PtRuGeSi in P4mm by GGA-PBE → magnetic moment 0.11 μB/atom
ZrTiSi2 in Pmn2_1, (001) in-plane biaxial strain of +1.2% by GGA-PBE → V/N 16.6 Å³/atom
InNbO4 in P-4m2 by GGA-PBE → hole effective mass (harmonic mean over directions) 1.596 mₑ
HfGeO4 in Cmmm, on the lattice of TiGeO4 by GGA-PBE → mean nearest-neighbour (NN) spacing 1.897 Å, ⟨dNN⟩ (Hf site, 6-fold coordination) 2.019 Å